Formula  Symmetry  Case  Functional  Remark  Result
S$_2$SeSnTeW  P3m1  -  rVV10  -  DOS within ~0.4 eV of E$_F$ 0.248 states/eV per atom
PbPdSr$_4$  Pmn2$_1$  -  r²SCAN  -  DOS within ~0.4 eV of E$_F$ 0.521 states/eV per atom
SnW2MoS8  P3m1  neutral S-on-W antisite (site 1 of 2), 36-atom cell  PBE+D3(BJ)  -  DOS within ~0.4 eV of E$_F$ 0.143 states/eV per atom
GeSn  R-3m  substitutional Ga on the Sn site, substitution level 1/14  GGA-PBE  doubtful: it includes the strain energy of another functional's geometry  substitution energy -0.03 eV
B$_5$InN$_6$  P31m  -  PET-MAD-S 1.6 (machine-learned potential)  -  volume per atom 7.1 Å³/atom
Ta3VO10  Pm  -  r²SCAN  -  calculated largest E$_g$ near the Fermi energy 1.720 eV; calculated energy gap between occupied and unoccupied states 1.720 eV
C$_2$Na$_2$Pt(11-20) slab  P-3m1  6.8 Å thin film  DFT-LDA  doubtful: it includes the strain energy of another functional's geometry  surface energy γ 0.53 J/m²
CoFe(010) slab  P2$_1$/m  12.0 Å thin film  GGA-PBEsol  -  total magnetic moment per atom 2.25 Bohr magnetons per atom